Simulation summary

H/Si(110) surface, H-covered everywhere but the reaction site, reaction SiH2Cl2(g) → SiHCl2* + H* (dissociative adsorption) at two bonded surface atoms (bare Si and bare Si), A = 1.25 nm² per surface cell by RPBE//r2SCAN+rVV10 (remark: not checked against measurements) -> adsorption energy before reaction (negative if bound) 0.24 eV, reaction energy (from the separated reactants to the product) -1.54 eV
α-cristobalite SiO2(101) at a single-silanol coverage of 4.9 groups/nm², etch step (*O)GeF3 + HF(g) → *OH + GeF4(g) (HF breaking the last Ge-O back bond; once the site has reacted with 2 HF; Ge in place of the reacting Si atom; the site also has a dative bond to *OH), simulation cell of 1.63 nm² by HSE06-D3(BJ)//r2SCAN+rVV10 (remark: not checked against measurements; the reference surface relaxed to a lower form) -> adsorption energy before reaction (negative if bound) -0.50 eV, reaction energy (from the separated reactants to the separated products) 0.27 eV, reaction energy (from the separated reactants to the separated products, at the best site found) 0.23 eV